Q: What does r2SCAN+rVV10//rev-vdW-DF2 give for the reaction CCHCHC* → CCHCC* + H* on W(110) (remark: the same calculation in rev-vdW-DF2 missed its lab check)?
A: The activation barrier from the adsorbed reactant is 1.03 eV.

Task: estimate the r2SCAN+rVV10//rev-vdW-DF2 result for CH2C(C)O(a) → CH2CO(a) + C(a) on the rhodium (111) surface (remark: the same calculation in rev-vdW-DF2 missed its lab check; the slab's lower magnetic state isn't used).
Answer: activation barrier from the adsorbed reactant 0.65 eV

Task: estimate the optB88-vdW//rev-vdW-DF2 result for the bond scission of adsorbed CHCHCHCHCHO that gives CHCCHCHCHO* and H* on molybdenum (110) (remark: the same calculation in rev-vdW-DF2 missed its lab check).
Answer: activation barrier from the adsorbed reactant 0.38 eV

Q: What does RPBE//rev-vdW-DF2 give for the reaction CHOH* → COH* + H* on Si-terminated MnP-type RhSi(011) (axes b < a < c)?
A: The activation barrier from the adsorbed reactant is 1.50 eV.

Q: What does rev-vdW-DF2 give for the reaction SiIN(CH3)2* → N(CH3)2* + SiI* on Si-terminated hexagonal MoSi2(10-11) (remark: this method missed its lab check)?
A: The activation barrier from the adsorbed reactant is 0.56 eV.

Q: What does rev-vdW-DF2 give for the reaction Ru(EtCp)(dmpd)* → Ru(dmpd)* + (EtCp)* on Ru(0001) precovered with 5.0 O per nm² (1.59 nm² cell, dmpd: 2,4-dimethylpentadienyl) (remark: this method missed its lab check on clean surfaces' barriers; the saddle is mainly another motion than the bond's breaking)?
A: The activation barrier from the adsorbed reactant is 1.88 eV and the energy of the transition state relative to the gas-phase reactant is 0.33 eV.

Task: estimate the r2SCAN+rVV10//rev-vdW-DF2 result for the reaction AlCpCl* → Al(Cp)* + Cl* on Al/Ni-terminated NiAl(110) (remark: the same calculation in rev-vdW-DF2 missed its lab check).
Answer: activation barrier from the adsorbed reactant 0.08 eV

Q: What does r2SCAN+rVV10//rev-vdW-DF2 give for the reaction O2* → 2 O* on Ni-terminated δ-Ni2Si(100) (axes b < a < c) (remark: the same calculation in rev-vdW-DF2 missed its lab check; it probably has a faster way to split)?
A: The activation barrier from the adsorbed reactant is 0.17 eV and the energy of the transition state relative to the gas-phase reactant is -1.59 eV.

Q: What does r2SCAN+rVV10//rev-vdW-DF2 give for the bond-breaking step that turns adsorbed CH3CHO into adsorbed CH3CO plus hydrogen adatom on Al/Co-terminated CoAl(110) (remark: the same calculation in rev-vdW-DF2 missed its lab check; the slab's lower magnetic state isn't used)?
A: The activation barrier from the adsorbed reactant is 0.02 eV and the energy of the transition state relative to the gas-phase reactant is -1.85 eV.

Q: What does rev-vdW-DF2 give for the reaction CF2CCHC(CF2)OH* → CF2CCHC(CF2)O* + H* on Al-terminated θ-CuAl2(001) (remark: this method missed its lab check)?
A: The activation barrier from the adsorbed reactant is 0.81 eV and the energy of the transition state relative to the gas-phase reactant is -2.47 eV.

Q: What does rev-vdW-DF2 give for the bond-breaking step that turns adsorbed CHNH2 into adsorbed CHNH plus hydrogen adatom on Al/Ir-terminated IrAl(110) (remark: this method missed its lab check)?
A: The activation barrier from the adsorbed reactant is 0.91 eV.

Task: estimate the r2SCAN+rVV10//rev-vdW-DF2 result for Mo(NH2)(PF3)* → Mo(NH)(PF3)* + H* on the Mo/N-terminated β-Mo2N(001) surface (remark: the same calculation in rev-vdW-DF2 missed its lab check).
Answer: activation barrier from the adsorbed reactant 1.15 eV

Task: estimate the optB88-vdW//rev-vdW-DF2 result for dissociative splitting of H2(ads) to 2 H(ads) over Al-terminated RuAl (100) (remark: the same calculation in rev-vdW-DF2 missed its lab check).
Answer: activation barrier from the adsorbed reactant 0.91 eV and energy of the transition state relative to the gas-phase reactant 0.86 eV

Task: estimate the optB88-vdW//rev-vdW-DF2 result for Ir(acac)2* → Ir(CH3C(O)CC(CH3)O)(acac)* + H* on Ir(111) (acac: acetylacetonate) (remark: the same calculation in rev-vdW-DF2 missed its lab check).
Answer: activation barrier from the adsorbed reactant 0.87 eV

Task: estimate the rev-vdW-DF2 result for the reaction CH3O* → CH3* + O* on Al-terminated Al3Ti(110) (remark: this method missed its lab check).
Answer: activation barrier from the adsorbed reactant 1.00 eV

Q: What does r2SCAN+rVV10//rev-vdW-DF2 give for the surface reaction CH3CH2CH2* → CH3CH2CH* + H* on the Si-terminated PtSi(011) surface (axes b < a < c) (remark: the same calculation in rev-vdW-DF2 missed its lab check; the barrier may be too low, as DFT didn't follow the whole path)?
A: The activation barrier from the adsorbed reactant is 1.82 eV.

Q: What does rev-vdW-DF2 give for the reaction SiH2OCH3* → SiHOCH3* + H* on Si-terminated NbSi2(10-12) (remark: this method missed its lab check; the surface itself rearranges)?
A: The activation barrier from the adsorbed reactant is 0.35 eV.

Q: What does rev-vdW-DF2 give for the bond-breaking step that turns adsorbed CH3NCH2 into adsorbed CH3NCH plus hydrogen adatom on Co/Si-terminated CoSi(100) (remark: this method missed its lab check)?
A: The activation barrier from the adsorbed reactant is 0.63 eV and the energy of the transition state relative to the gas-phase reactant is -1.26 eV.

Task: estimate the optB88-vdW//rev-vdW-DF2 result for the bond scission of adsorbed COOH that gives CO2* and H* on copper (111) (remark: the same calculation in rev-vdW-DF2 missed its lab check).
Answer: activation barrier from the adsorbed reactant 1.28 eV

Task: estimate the rev-vdW-DF2 result for the reaction Ni(CH3N(CH3)CHCH(CH3)O)* → Ni* + CH3N(CH3)CHCH(CH3)O* on Ni/Si-terminated NiSi(111) (remark: this method missed its lab check).
Answer: activation barrier from the adsorbed reactant 0.75 eV

Q: What does optB88-vdW//rev-vdW-DF2 give for the reaction AlHCl* → AlCl* + H* on Al/Sc-terminated Al3Sc(111) (remark: the same calculation in rev-vdW-DF2 missed its lab check)?
A: The activation barrier from the adsorbed reactant is 0.46 eV.

Q: What does optB88-vdW//rev-vdW-DF2 give for the reaction CCN* → C2* + N* on Ru/Si-terminated CsCl-type RuSi(110) (remark: the same calculation in rev-vdW-DF2 missed its lab check; a much lower path may exist)?
A: The activation barrier from the adsorbed reactant is 2.09 eV.

Task: estimate the r2SCAN+rVV10//rev-vdW-DF2 result for loss of one I atom from adsorbed SiCl2I to the surface, forming SiCl2* and I*, on Si-terminated Mo3Si(110) (remark: the same calculation in rev-vdW-DF2 missed its lab check).
Answer: activation barrier from the adsorbed reactant 0.08 eV

Q: What does RPBE//rev-vdW-DF2 give for the reaction Ti(CH3CH(CH3)O)4* → Ti(CH3CH(CH3)O)3(CH3C(CH3)O)* + H* on Si-terminated C54-TiSi2(111) (remark: DFT didn't follow the whole path; the reactant is unbound in this method, so this means little)?
A: The activation barrier from the adsorbed reactant is 1.40 eV.